DFT results

cleavage of AlH(CH3)Cl* into Al(CH3)Cl* and H* on the Al/Cu-terminated (101) surface of θ-phase CuAl2 | harmonic transition-state theory on RPBE//rev-vdW-DF2 | log10(kf/s⁻¹) at 200 °C 12.5 | log10(kf/s⁻¹) at 300 °C 12.8 | log10(kf/s⁻¹) at 400 °C 12.9 | log10(k_rev/s⁻¹) at 300 °C, per site at unit coverages 10.6 | log10 γ at 300 °C, γ = reaction probability per gas-surface collision 0.0
interstitial C near the interface of Al2O3 on 4H-SiC(0001), 0.7 Å into the amorphous Al2O3 from interface 1, the Si face, (0001), of 4H-SiC against Al2O3, bonded to 1 C + 3 Si at charge +2, bonded to 4 Si at charge -2 | TASK (remark: one site in one model; a metastable level in HSE06; includes a wider rearrangement of the stack; the defect moves or rebonds away from this site; not converged with the cell's size; the same calculation in HSE06 missed its lab check) | Et − Ev (0/-1), 4H-SiC 1.41 eV | Et − Ev (-1/-2), 4H-SiC 0.69 eV
fluorite CaF2, calcium vacancy (V_Ca), net spin 1 μB at charge +1 and 0 μB at charge 0 | HISS (remark: this method missed its lab check) | trap level Et − Ev (+/0) 1.66 eV | trap depth Ec − Et (+/0) 8.94 eV
reaction Sc(Me-amd)Cp2(g) + 3/2 SiCl4(g) → ScSi(s) + 1/2 SiCl2(g) + 7 C2H2(g) + N2(g) + 5 HCl(g), Me-amd: N,N'-dimethylacetamidinate | r2SCAN+rVV10//rev-vdW-DF2 (remark: this method missed its lab check, putting depositions too far uphill) | reaction energy from total electronic energies 25.13 eV | ΔG at 200 °C with each gas at 1 bar 15.70 eV | ΔG at 300 °C with each gas at 1 bar 14.00 eV | ΔG at 400 °C with each gas at 1 bar 12.29 eV
monoclinic ZrO2, chlorine–aluminum complex (Cl_O–Al_Zr), charge +1, spin 1/2, on the O site with 3 Zr at a mean 2.09 Å, about C1 symmetry, nucleus: Zr with 7 O at 2.01 to 2.41 Å, 2.17 Å from the atom with the most spin | PBEsol on HSE06 geometries (remark: this charge is never the stable one) | quadrupolar coupling constant of ⁹¹Zr -32.2 MHz | Voronoi spin population of the atom -0.010 electrons
hydroxylated Al2O3(0001) of the α phase, with 15.3 bridging OH groups per nm², reaction O-H* + In(NMe2)3 → O-In(NMe2)2* + HNMe2 (first ligand exchange), 1.37 nm² cell | r2SCAN+rVV10 | ε_HOMO of the product slab relative to the vacuum level after removal of any volatile product -4.44 eV | slab ε_LUMO referenced to the vacuum level (after the step, any evolved gas removed) -1.05 eV | outward dipole moment change Δμ per cell after the reaction step, relative to the surface before it, excluding any gas-phase product -0.36 e Å
interstitial O in amorphous Ga-Zn oxide (Ga:Zn = 1:1), at a site where it rests at charge 0 as a peroxide ion, with O bonded to Ga at 1.93 Å, Zn at 2.02 Å, and O bonded to Zn at 1.96 Å, Zn at 1.96 Å | HSE06 (remark: a learned potential made the glass; not checked against measurements, and a related check on crystals missed; one site in one model; may include the glass's own relaxation) | trap level Et − Ev (0/2−) 1.71 eV
2H-AlN, vacancy–hafnium complex (V_N–Hf_Al), charge -1, spin 1/2, about C1 symmetry, nucleus: Hf with 4 N at 2.09 to 2.93 Å, part of the defect and with the most spin | r2SCAN on HSE06 geometries (remark: hardly checked against measurements for such a metal; the orbital term is left out, and may be large; the isotropic part lacks core polarization) | A_iso(¹⁷⁷Hf) 65.7 MHz | ¹⁷⁷Hf dipolar HFC A_dip (A∥ = A_iso + 2A_dip) 27.3 MHz